| crystal | symmetry | theory | remark | result |
|---|---|---|---|---|
| triclinic Sr2FeN2 | P-1, no. 2 | DFT (r2SCAN) | the magnetic order is undecided | net magnetic moment 0.1 μB/atom |
| monoclinic La4Cu3Si(10-1) surface | Pm, no. 6 | DFT (r2SCAN) | - | surface energy 0.9 J/m2 |